- product complex of the gas-phase ligand exchange Mo(CH2CHCH2)Cp(CO)2 + SiCl4 → MoCpCl(CO)2 + SiCl3CH2CHCH2, total electron spin 0: r2SCAN-D4//ωB97X-D3(BJ) (remark: not checked against measurements) H(298 K) − ΣH(free reactants, 298 K) 4.5 kJ/mol
- reactant adduct of the vapor-phase abstraction step IrH(CO)4 + NH2 → Ir(CO)4 + NH3, spin-1/2 state: ωB97M-V//ωB97X-D3(BJ) (remark: not checked against measurements; strong spin-orbit coupling is left out) H(298 K) − ΣH(free reactants, 298 K) -7.7 kJ/mol
- the reactant complex of the gas-phase protolysis NbF2I3 + HI → NbFI4 + HF, singlet: ωB97M-V//ωB97X-D3(BJ) (remark: not checked against measurements) H(298 K) − ΣH(free reactants, 298 K) -5.4 kJ/mol
- product complex for the gas-phase ligand-exchange reaction WOF4 + SiH2I2 → WOF3I + SiH2FI, total electron spin 0: r2SCAN-D4//ωB97X-D3(BJ) (remark: not checked against measurements) H(298 K) − ΣH(free reactants, 298 K) -44.0 kJ/mol
- reactant-side complex (gas-phase protolysis, RhF6 + CH3SH → Rh(CH3S)F5 + HF), quartet spin state: r2SCAN-D4//ωB97X-D3(BJ) (remark: not checked against measurements) H(298 K) − ΣH(free reactants, 298 K) -123.8 kJ/mol
- reactant complex of the gas-phase abstraction Ti(N(CH3)2)2Cl2 + Cl → Ti(CH3NCH2)(N(CH3)2)Cl2 + HCl, spin-1/2 state: ωB97M-V//ωB97X-D3(BJ) (remark: not checked against measurements) H(298 K) − ΣH(free reactants, 298 K) -157.0 kJ/mol
- intermediate of the gas-phase protolysis Co(EtCp)2 + HI → Co(EtCp)I + EtCpH, doublet, whose only reacting bonds are the old Co-C and the new H-C; EtCpH: 1-ethylcyclopentadiene: PW6B95-D3(BJ)//ωB97X-D3(BJ) (remark: not checked against measurements) H(298 K) − ΣH(free reactants, 298 K) 39.9 kJ/mol
- reactant-side complex (gas-phase protolysis, Ta(NH2)F4 + NH3 → Ta(NH2)2F3 + HF), total electron spin 0: PW6B95-D3(BJ)//ωB97X-D3(BJ) (remark: not checked against measurements) H(298 K) − ΣH(free reactants, 298 K) -96.2 kJ/mol
- reactant adduct of the vapor-phase abstraction step IrCl(CO)3 + SiCl3 → Ir(CO)3 + SiCl4, spin-1/2 state: ωB97M-V//ωB97X-D3(BJ) (remark: not checked against measurements; strong spin-orbit coupling is left out) H(298 K) − ΣH(free reactants, 298 K) -167.6 kJ/mol
- reactant adduct of the vapor-phase abstraction step Nb(CH3)3Cl2 + SiCl3 → Nb(CH3)3Cl + SiCl4, spin-1/2 state: PBE0-D3(BJ)//ωB97X-D3(BJ) (remark: not checked against measurements) H(298 K) − ΣH(free reactants, 298 K) -15.6 kJ/mol
- reactant complex of the gas-phase protolysis MoH2(EtCp)2 + HCOOH → MoH2(EtCp)(HCOO) + EtCpH, singlet; EtCpH: 1-ethylcyclopentadiene: PBE0-D3(BJ)//ωB97X-D3(BJ) (remark: not checked against measurements) H(298 K) − ΣH(free reactants, 298 K) -42.6 kJ/mol
- product complex for the gas-phase ligand-exchange reaction WH(CH3)5 + AlH3 → WH2(CH3)4 + AlH2(CH3), total electron spin 0: PW6B95-D3(BJ)//ωB97X-D3(BJ) (remark: not checked against measurements) H(298 K) − ΣH(free reactants, 298 K) -212.6 kJ/mol
- pre-reactive complex in the gas-phase reaction of ZrCl4 with (CH3)2NNH2 forming Zr(CH3N(CH3)NH)Cl3 and HCl, total electron spin 0: ωB97M-V//ωB97X-D3(BJ) (remark: not checked against measurements) H(298 K) − ΣH(free reactants, 298 K) -108.9 kJ/mol
- reactant-side complex (gas-phase protolysis, NbF5 + CH3CH2OH → Nb(CH3CH2O)F4 + HF), total electron spin 0: PW6B95-D3(BJ)//ωB97X-D3(BJ) (remark: not checked against measurements) H(298 K) − ΣH(free reactants, 298 K) -93.3 kJ/mol
- product complex for the gas-phase ligand-exchange reaction MoH3Cl2 + SiH4 → MoH4Cl + SiH3Cl, spin-1/2 state: ωB97M-V//ωB97X-D3(BJ) (remark: not checked against measurements) H(298 K) − ΣH(free reactants, 298 K) -8.2 kJ/mol
- the product complex of the gas-phase ligand exchange Al(CH3)2Cl + Al(N(CH3)2)3 → Al(N(CH3)2)(CH3)2 + Al(N(CH3)2)2Cl, singlet: PW6B95-D3(BJ)//ωB97X-D3(BJ) (remark: not checked against measurements) H(298 K) − ΣH(free reactants, 298 K) -244.2 kJ/mol
- pre-reactive complex in the gas-phase reaction of Ga(CH3)3 with CH3CH(CH3)OH forming Ga(CH3CH(CH3)O)(CH3)2 and CH4, total electron spin 0: PBE0-D3(BJ)//ωB97X-D3(BJ) (remark: not checked against measurements) H(298 K) − ΣH(free reactants, 298 K) -52.2 kJ/mol
- reactant complex of the gas-phase oxidative addition Rh(hfac)(CO) + N2H4 → Rh(hfac)(NH2)2(CO), singlet; hfac: hexafluoroacetylacetonate: PW6B95-D3(BJ)//ωB97X-D3(BJ) (remark: not checked against measurements) H(298 K) − ΣH(free reactants, 298 K) -176.4 kJ/mol
- reactant complex of the gas-phase ligand exchange NiH(tmeda)Cl + AlH3 → NiH2(tmeda) + AlH2Cl, triplet; tmeda: tetramethylethylenediamine: PW6B95-D3(BJ)//ωB97X-D3(BJ) (remark: not checked against measurements; a ground state's spin is unsure) H(298 K) − ΣH(free reactants, 298 K) -159.3 kJ/mol
- reactant complex of the gas-phase protolysis Sc(MeCp)3 + N2H4 → Sc(NH2NH)(MeCp)2 + MeCpH, singlet; MeCpH: 1-methylcyclopentadiene: PW6B95-D3(BJ)//ωB97X-D3(BJ) (remark: not checked against measurements) H(298 K) − ΣH(free reactants, 298 K) -53.0 kJ/mol
- pre-abstraction complex for Zn(C2H5)2 + O → Zn(C2H4)(C2H5) + OH (gas phase), triplet electronic state: ωB97M-V//ωB97X-D3(BJ) (remark: not checked against measurements) H(298 K) − ΣH(free reactants, 298 K) -116.4 kJ/mol
- reactant-side complex (gas-phase protolysis, Nb(CH3O)5 + HCl → Nb(CH3O)4Cl + CH3OH), total electron spin 0: r2SCAN-D4//ωB97X-D3(BJ) (remark: not checked against measurements) H(298 K) − ΣH(free reactants, 298 K) -34.3 kJ/mol
- reactant-side complex (gas-phase protolysis, Ti(NH2)2Cl2 + NH3 → Ti(NH2)3Cl + HCl), total electron spin 0: ωB97M-V//ωB97X-D3(BJ) (remark: not checked against measurements) H(298 K) − ΣH(free reactants, 298 K) -59.1 kJ/mol
- encounter complex for gas-phase conversion of WH3Cl2 and AlH3 into WH4Cl and AlH2Cl by ligand exchange, spin-1/2 state: PBE0-D3(BJ)//ωB97X-D3(BJ) (remark: not checked against measurements; strong spin-orbit coupling is left out) H(298 K) − ΣH(free reactants, 298 K) -149.8 kJ/mol